First-principles data

| compound | symmetry | system | functional | result |
|---|---|---|---|---|
| MnP-type nickel monosilicide | - | - | r²SCAN | photon-energy span of the hyperbolic band 0.00 eV; C* value in CIELAB colour space 5; L* 77; a* (redness/greenness) -4; CIELAB yellow-blue coordinate b* 4; minimum plasma frequency over polarization directions 4.96 eV |
| La2Fe2Se5 | Cmc2_1, No. 36 | - | HSE06 | calculated energy band gap 1.30 eV |
| Pb2TeSe | R-3m | - | r2SCAN's bands fitted to HSE06's (with spin-orbit coupling) | E_CBM − E_VBM of the bands used (HSE06+SOC) 0.21 eV |
| BaCdPF | P4/nmm, No. 129 | - | r²SCAN | ΔHf -2.03 eV/atom |
| NaHoSe2 | R-3m, No. 166 | temperature: 300, grain: 20 | r²SCAN | r2SCAN Boltzmann-transport lattice thermal conductivity κl along the best-conducting direction at 300 K 4.32 W m⁻¹ K⁻¹; r2SCAN-BTE orientationally averaged lattice thermal conductivity at 300 K in the isotopically pure limit 3.39 W m⁻¹ K⁻¹; fractional four-phonon contribution to the inverse lifetime of heat-carrying phonons at 300 K from Boltzmann transport theory at the r2SCAN level 12.3 %; thermal-conductivity-weighted median phonon mean free path at 300 K from r2SCAN BTE calculations 17.3 nm; r2SCAN phonon thermal conductivity in the a direction at 300 K from Boltzmann transport theory 4.32 W m⁻¹ K⁻¹; b-axis κl at T = 300 K obtained by solving the BTE with the r²SCAN functional 4.32 W m⁻¹ K⁻¹ |
| Ti10Ge3As3 | P-62m, No. 189 | - | isotropic Eliashberg theory in r2SCAN | isotropic Eliashberg Tc (r2SCAN, SOC-corrected where applicable) 0.2 K |
| Y4P3 | R-3m, No. 166 | - | r²SCAN | ΔHf -1.59 eV/atom |
| Ba3Sc4O9 | R-3m | - | r2SCAN+rVV10 | ΔHf -3.59 eV/atom |